With r2SCAN meta-GGA, we obtain for BaGeTeO6 in P312 (temperature: 300) a lattice thermal conductivity in its best direction at 300 K by the Boltzmann equation in r2SCAN of 10.12 W/(m K), a mean lattice thermal conductivity with one isotope of each element at 300 K by the Boltzmann equation in r2SCAN of 8.41 W/(m K), a share of the heat-carrying phonons' scattering that is by four-phonon collisions at 300 K by the Boltzmann equation in r2SCAN of 5.4 %, a free path beyond which half of the heat is carried at 300 K by the Boltzmann equation in r2SCAN of 27.3 nm, a lattice thermal conductivity along a at 300 K by the Boltzmann equation in r2SCAN of 10.12 W/(m K) and a lattice thermal conductivity along b at 300 K by the Boltzmann equation in r2SCAN of 10.12 W/(m K).

With r2SCAN+rVV10, we obtain for Ca3(BO3)P in P63/mmc a lattice thermal conductivity in its best direction at 300 K by the Boltzmann equation in r2SCAN of 4.10 W/(m K).